Calculated properties

gaseous InF(OH)2, name: fluorodihydroxoindium by G0W0@ωB97X-D3(BJ)//ωB97X-D3(BJ) (remark: not checked against measurements) → ionization energy of occupied level 8, counted from the highest, degenerate levels grouped 25.5 eV, ionization energy of occupied level 9, counted from the highest, degenerate levels grouped 26.0 eV, ionization energy of occupied level 10, counted from the highest, degenerate levels grouped 30.9 eV, ionization energy of occupied level 11, counted from the highest, degenerate levels grouped 34.8 eV
gaseous MgH(tBu), name: (tert-butyl)hydridomagnesium by G0W0@ωB97X-D3(BJ)//ωB97X-D3(BJ) (remark: not checked against measurements) → ionization energy of occupied level 8, counted from the highest, degenerate levels grouped 17.6 eV, ionization energy of occupied level 9, counted from the highest, degenerate levels grouped 22.0 eV, ionization energy of occupied level 10, counted from the highest, degenerate levels grouped 24.7 eV
gaseous InCl2(NH2), name: amidodichloroindium by G0W0@ωB97X-D3(BJ)//ωB97X-D3(BJ) (remark: not checked against measurements) → ionization energy of occupied level 8, counted from the highest, degenerate levels grouped 16.9 eV, ionization energy of occupied level 9, counted from the highest, degenerate levels grouped 24.0 eV, ionization energy of occupied level 10, counted from the highest, degenerate levels grouped 24.5 eV, ionization energy of occupied level 11, counted from the highest, degenerate levels grouped 25.2 eV, ionization energy of occupied level 12, counted from the highest, degenerate levels grouped 25.9 eV, ionization energy of occupied level 13, counted from the highest, degenerate levels grouped 26.1 eV
gaseous S(NH2)2, name: diamidosulfur by G0W0@ωB97X-D3(BJ)//ωB97X-D3(BJ) (remark: not checked against measurements) → ionization energy of occupied level 8, counted from the highest, degenerate levels grouped 21.2 eV, ionization energy of occupied level 9, counted from the highest, degenerate levels grouped 27.3 eV, ionization energy of occupied level 10, counted from the highest, degenerate levels grouped 28.8 eV